Simulation summary

- tetragonal NbTaHf2N2 (P4mm): PBEsol+DMFT largest lasting moment of a d shell in the paramagnet 0.104 μB, largest instantaneous moment of a d shell 1.702 μB, mass enhancement of the quasiparticles 1.037
- monoclinic Sb2Ga2STe3Se2 (Cm): v2-sregTM density of states within about 0.4 eV of the Fermi level 0.168 states/eV per atom
- orthorhombic ZrSc2O (Cmmm), (100) surface plane, 9.5 Å thick film: r²SCAN+D3(BJ)-ATM surface energy 1.5 J/m2
- Ir2NiO6 (P42/mnm), (100) surface, 8.9 Å film: PBEsol surface energy 1.8 J/m2
- SrMnRhGe2 (I-4m2), (100) surface, 4.1 Å film: PBEsol mean distance to the nearest neighbour 2.580 Å, distance between the film's outermost nuclei 3.087 Å, shortest distance between two atoms 2.415 Å
- tetragonal ordered Ta0.1Nb0.9 (P4/mmm), (101) surface plane, 6.4 Å thick film: r²SCAN+D3(BJ) calculated band gap 0.0 eV
- monoclinic La2Be2O5 (C2/c), N substituting for O (NO) (site 3 of 4), substitution level 1/20: r2SCAN lattice constant a 7.569 Å, lattice constant b 7.328 Å, lattice constant c 7.465 Å, mean distance from the doped site to its 2 nearest neighbours 1.707 Å, change in volume per atom 0.638 %
- tetragonal In6Y (P4/nbm), (100) surface plane, 9.8 Å thick film: HSE06 calculated band gap 0.0 eV
- rhombohedral Ga4Pt2RhBa (R-3m), (10-10) surface plane, 4.9 Å thick film: r2SCAN calculated band gap 0.0 eV
- rhombohedral Ag3BaTe3 (R-3), neutral Ba vacancy (VBa), 28 atoms per supercell: vdW-DF3-opt2 density of states within about 0.4 eV of the Fermi level 0.747 states/eV per atom
- monazite-type BiPO4 (P2_1/c), Ge substituting for P (GeP), substitution level 1/4: TASK net spin moment of the cell 0.995 μB, largest spin moment on one atom 0.174 μB
- tetragonal Au3TiMg2 (P4/mmm): PBEsol bulk modulus 107 GPa
- MgYAu4Zn2 (R-3m), (11-20) surface, 4.5 Å film: HSE06 (remark: doubtful) density of states within about 0.2 eV of the Fermi level 0.442 states/eV per atom
- hexagonal Cd3S2Te (P6_3mc), (10-10) surface plane, 3.7 Å thick film: HSE06 electron affinity 3.4 eV
- orthorhombic Ni2MgCa2 (Immm), (100) surface plane, 12.4 Å thick film: r²SCAN+rVV10 surface energy 1.1 J/m2
- monoclinic IrLaO4 (P2_1/c), Co substituting for Ir (CoIr), substitution level 1/4: vdW-DF-cx (remark: doubtful: it includes the strain energy of another functional's geometry) substitution energy 0.1 eV
- orthorhombic Al2CuPSe2 (F222): BEEF-vdW volume 22 Å³/atom
- monoclinic RuKOCl4 (C2/m): rev-vdW-DF2 (remark: doubtful: it relaxed to a cell whose proportions differ from the given one's by over 8%) magnetic moment 0.1 μB/atom
- monoclinic ReMoS3Te (Pm), nanosheet, 1 layer thick: r²SCAN+D3(BJ) calculated band gap 0.0 eV
- hexagonal Pd6Ge2Sb (P-62m), (10-10) surface plane, 18.5 Å thick film: PET-OMat-S (machine-learned potential) surface energy 1.2 J/m2
- HfZr2B6 (P-31m): r2SCAN lattice constant a 5.469 Å, lattice constant c 3.526 Å
- monoclinic Pd4La3Ge4 (C2/m): rev-vdW-DF2 density of states within about 0.4 eV of the Fermi level 0.660 states/eV per atom
- trigonal Al3InAs3Sb (P3m1), (11-20) surface plane, 4.2 Å thick film: HSE06 electron affinity 3.5 eV
- HfTi5V2N4 (Pm): mBEEF (remark: doubtful: it includes the strain energy of another functional's geometry) formation energy -1.2 eV/atom
- orthorhombic Ga5NP4 (Imm2), (100) surface plane, 3.7 Å thick film: HSE06@PBE calculated band gap 2.9 eV
- AgCuS6 (P-1): optPBE-vdW density of states within about 0.4 eV of the Fermi level 0.299 states/eV per atom
- hexagonal V2Nb (P6_3/mmc), Mn substituting for vanadium (Mn_V) (6-fold site), substitution level 1/24: HSE06 density of states within about 0.4 eV of the Fermi level 0.610 states/eV per atom
- rhombohedral Ir3La8Te4Se (R-3m), neutral Se antisite on the Ir site (SeIr), 32 atoms per supercell: r2SCAN density of states within about 0.4 eV of the Fermi level 0.651 states/eV per atom
- Ca2MgPt7P3 (I-4m2): HSE06 density of states within about 0.4 eV of the Fermi level 0.239 states/eV per atom
- orthorhombic RhTaP (Pnma), Sb substituting for P (SbP), substitution level 1/8: OFR2 (remark: doubtful: it includes the strain energy of another functional's geometry) substitution energy 2.2 eV
- hexagonal GaInSTe (P-6m2), neutral Te antisite on the S site (TeS), 32 atoms per supercell: LDA calculated gap between filled and empty levels 0.000 eV
- tetragonal FeMoV2 (P4/mmm): HSEsol density of states within about 0.4 eV of the Fermi level 0.328 states/eV per atom